DFT results

| compound | space group | method | result |
|---|---|---|---|
| Ni4GaGe | Pmn21 | PBEsol | density 9.19 g/cm³; states at Fermi level 0.36 per eV per atom |
| Pb2FeWO6 | R-3 | r2SCAN+rVV10 | density 9.92 g/cm³; energy above competing phases 35 meV/atom; cohesive energy 5.45 eV/atom; states at Fermi level 0.22 per eV per atom |
| monoclinic MnNpF6 | P2_1/m, no. 11 | r²SCAN | density 6.96 g/cm³; energy above competing phases 13 meV/atom; cohesive energy 5.18 eV/atom |
| hexagonal La5OsAl3 | P6_3/mcm, no. 193 | PBE | density 6.05 g/cm³; energy above competing phases 147 meV/atom; cohesive energy 4.62 eV/atom; states at Fermi level 1.09 per eV per atom |